aqueous conversion of [Cu(C2H4NO2)2]⁻ (distorted T-shaped, singlet, ligand bound by 2 amine N and 1 carboxyl O) to [Cu(C2H4NO2)2]⁻ (seesaw, singlet, ligand bound by 2 amine N and 2 carboxyl O), ligand, in any protonation state: glycinate by ωB97M-V/SMD//B3LYP-D4 with no outer waters (remark: not checked against measurements) => standard Gibbs energy change at 25 °C -1.9 kJ/mol
polar Pca2_1 Hf₀.₅Zr₀.₅O₂(001) slab between the (110) faces of two tungsten electrodes shorted together, single-domain ordered alloy film of 8 cation planes, atomically sharp contacts to bcc tungsten strained to match it, P with respect to cubic fluorite, 1/6 additional oxygen per outermost cation at the upper contact, polarized toward the lower contact by PBEsol with a finer k-mesh on r2SCAN+rVV10 geometries (remark: the same calculation in HSE06 missed its lab check) => electron barrier (interface that the polarization points away from) 1.36 eV, electron barrier (interface that the polarization points toward) 1.63 eV, hole barrier (interface that the polarization points away from) 2.69 eV, hole barrier (interface that the polarization points toward) 2.42 eV
alpha-quartz SiO2 (P3221), P on O's site, net spin 1 μB at charge 0 and 0 μB at charge -1 by HISS => mass-weighted displacement ΔQ between the charge states (0/-1) 1.78 amu^½ Å, largest displacement of an atom between the charge states (0/-1) 0.12 Å
clean C54-TiSi₂(001), reaction [C4H7O]* + Ru(tmm)(CO)3 → [C4H7O]Ru(tmm)(CO)2* + CO (Ru(tmm)(CO)3 = tricarbonyl(trimethylenemethane)ruthenium) at a full inhibitor layer of butanal (bound by butanal → C4H7O* + H*; 3.8 per nm²), 1.57 nm² periodic slab model by rev-vdW-DF2//r2SCAN+rVV10 (remark: not checked against measurements; the slab has a lower form) => reaction energy (from the separated reactants to the adsorbed products) 0.21 eV, reaction energy (from the separated reactants to the separated products) 1.12 eV
Ge (Fd-3m), in shear on (111) along [-1-12], other stresses relaxed by DFT-PBEsol (remark: not checked against measurements; in r2SCAN an instability sets in before the peak) => engineering shear strain at the peak stress 22.3 %
product complex of the gas-phase silylation CoCp2 + SiH4 → Co(SiH3)Cp + CpH, spin doublet by PW6B95-D3(BJ)//ωB97X-D3(BJ) (remark: not checked against measurements) => enthalpy at 298 K relative to the separated reactants 64.3 kJ/mol
an extra Ir atom in amorphous Ni55W45, relaxed from the largest voids, mean over sites by DFT-r2SCAN (remark: a learned potential made the glass) => Bader charge of Ir (at rest) -0.94 e, Bader volume of Ir (at rest) 17.6 Å³, magnetic moment of Ir (at rest) 0.0 μB, distance from Ir to its nearest atom (at rest) 2.49 Å
phosphorus at the coincidence-lattice interface of rhodium (111) with the titanium-terminated (111) face of TiN, solute replacing the most open Rh atom, one per 1.00 nm², 16:13 surface-cell coincidence, 13.9° rotation, strain on TiN -0.4% and -0.4% by DFT-r2SCAN (remark: not checked against measurements; an idealized interface, with no sites tried inside the TiN) => segregation energy from a substitutional site in bulk Rh (negative if bound) -0.17 eV
interfacial Cl at coincident Cu(111)/w-AlN(0001) (Al-terminated), one solute per 0.72 nm² of interface, lattice-matched at 13:9 surface cells with a 13.9° twist, mismatch strain of -2.2% and -2.2% taken up by AlN by DFT-PBEsol (remark: the same calculation in r2SCAN missed its lab check; an idealized interface, with no sites tried inside the AlN; the conductor would break within itself first) => Rice-Wang change in the work of separation per solute atom (negative if embrittling) (solute on the Cu fracture surface) -1.98 eV
low-density a-InGaZnO₄ model with ρ = 4.75 g·cm⁻³, Ga atom (bonded to 4 O; 3.73 Å from the defect) at interstitial H (charge +1; as a hydroxyl; nearest metals Zn at 2.6 Å, In at 2.6 Å, In at 2.7 Å, Ga at 3.3 Å and Ga at 3.6 Å) by LAK on r2SCAN geometries (remark: such values missed their lab check; a learned potential made the glass; includes a lasting rearrangement of the glass; the sign means little, as η is near 1) => quadrupole coupling C_Q of ⁷¹Ga 6.4 MHz
gas-phase reaction Si(iPr)4 → SiH(iPr)3 + propene by ωB97M(2)//PBE0-D3(BJ) (remark: not checked against measurements) => activation enthalpy at 298 K (one step) 366.5 kJ/mol
amorphous Ga2O3, Ga atom (bonded to 4 O; 3.06 Å from the defect) at an O vacancy holding one H (charge +1; as H on metal; the missing O was bonded to 3 Ga; nearest metals Ga at 1.7 Å, Ga at 1.9 Å, Ga at 2.5 Å, Ga at 3.1 Å and Ga at 3.5 Å) by DFT-r2SCAN (remark: such values missed their lab check; a learned potential made the glass) => quadrupole coupling C_Q of ⁷¹Ga 27.4 MHz, field-gradient asymmetry η 0.53